PET-MAD-S 1.6 (machine-learned potential) predicts that the silver indium gallium selenide Ag3InGa2Se6 (I-4, no. 82) has a ΔEf of -0.54 eV per atom.
HSE predicts that BaSrAl4O4Se4 (C222, no. 21) has a ΔEf of -2.10 eV per atom.
SevenNet-0 (machine-learned potential) gives the Sr-Au-Al-Ga compound Sr2Au10AlGa (P-4m2, no. 115) a ΔEf of -0.45 eV per atom.
r²SCAN gives the Ag-Cu-Pd-Sn compound AgCu4PdSn2 (Pmm2, no. 25) a ΔEf of -0.05 eV per atom.
r²SCAN gives Pd2Ni2GeSi (P4mm, no. 99) a ΔEf of -0.55 eV per atom.
r²SCAN gives CaAlSbS (R3m) a ΔEf of -1.15 eV per atom.
GGA-PBEsol predicts that TaW2CN2 (P3m1, no. 156) has a ΔEf of -0.58 eV per atom.
HSE predicts that the silver barium niobium oxide Ag2BaNb2O7 (I4/mmm, no. 139) (remark: doubtful: it includes the strain energy of another functional's geometry) has a ΔEf of -2.22 eV per atom.
r²SCAN gives NbV2As (Cmcm) a ΔEf of -0.47 eV per atom.
rev-vdW-DF2 predicts that WSeTe (C2/m, no. 12) (C2/m ordering, 65% unlike pairs) has a ΔEf of -0.29 eV per atom.
rMS-RPBEl predicts that the barium silver aluminum telluride BaAg2AlTe4 (I-42m, no. 121) (remark: doubtful: it includes the strain energy of another functional's geometry) has a ΔEf of -0.64 eV per atom.
AM05 predicts that the Au-Pd-Cu-Sn compound AuPd2CuSn2 (P3m1, no. 156) has a ΔEf of -0.30 eV per atom.
MACE-MPA-0 (machine-learned potential) gives Sc5AsS4 (Immm, no. 71) a ΔEf of -1.78 eV per atom.
PET-OMAD-S (machine-learned potential) gives Hg2Cd5S4Se3 (R3m, no. 160) a ΔEf of -0.48 eV per atom.
GGA-PBEsol gives Ag2AlInS2Te2 (C2, no. 5) a ΔEf of -0.39 eV per atom.
MACE-MPA-0 (machine-learned potential) gives the Mg-Hf compound Mg5Hf3 (I4/mmm, no. 139) a ΔEf of 0.17 eV per atom.
LDA gives the Hf-Ni-Cd compound HfNi4Cd (F-43m, no. 216) a ΔEf of -0.41 eV per atom.
LDA predicts that the magnesium scandium tin oxide MgSc2SnO (P4/mmm, no. 123) (remark: doubtful: it includes the strain energy of another functional's geometry) has a ΔEf of -1.26 eV per atom.
HSE gives the zirconium niobium carbide ZrNbC2 (P-3m1, no. 164) a ΔEf of -0.85 eV per atom.
WC gives Hf3GeN2 (P63/mmc, no. 194) (remark: doubtful: it includes the strain energy of another functional's geometry) a ΔEf of -1.61 eV per atom.
GGA-PBEsol predicts that the strontium aluminum zirconium oxide SrAl2ZrO6 (P4/mmm, no. 123) has a ΔEf of -3.07 eV per atom.
OFR2 predicts that SrZn2Sn2 (P21/m) has a ΔEf of -0.39 eV per atom.
r²SCAN gives C18H16Se2 (P21/c, no. 14) (remark: doubtful: it includes the strain energy of another functional's geometry) a ΔEf of -0.06 eV per atom.
LDA gives the Cr-Fe compound Cr5Fe3 (Cmmm, no. 65) (remark: doubtful) a ΔEf of 0.03 eV per atom.
mBEEF predicts that Hg3SnSe2Te2 (P4/mmm) (remark: doubtful: it includes the strain energy of another functional's geometry) has a ΔEf of -0.07 eV per atom.
MACE-MPA-0 (machine-learned potential) gives NbO2 (P63/mmc) (remark: doubtful: it includes the strain energy of another functional's geometry) a ΔEf of -2.31 eV per atom. Experiment gives Nb2O4 (I41/a) a formation enthalpy of -387.8 kcal/mol, or -2.803 eV/atom (298 K).
vdW-DF3-opt2 predicts that a nanosheet of SnGeBi4Se8 (remark: doubtful: it includes the strain energy of another functional's geometry) has a ΔEf of -0.31 eV per atom.
r²SCAN gives the Ba-Cu-Au-Bi compound Ba4CuAuBi2 (P4/mmm, no. 123) a ΔEf of -0.82 eV per atom.
OFR2 predicts that Cu3Au-type SnNi3 has a ΔEf of -0.18 eV per atom. Experiment gives SnNi3 (MgCd3 type, P63/mmc) a formation enthalpy of -24.6 kcal/mol (298 K).
optB86b-vdW gives Co7Pb (I4/mmm) (remark: doubtful: it includes the strain energy of another functional's geometry) a ΔEf of 0.24 eV per atom.
SG4 gives the Sr-Ca-Ir-Rh compound SrCaIr3Rh (R-3m, no. 166) a ΔEf of -0.25 eV per atom.
PET-OMat-S (machine-learned potential) gives the Mg-Pd-Zn compound Mg4PdZn2 (R-3m, no. 166) a ΔEf of -0.25 eV per atom.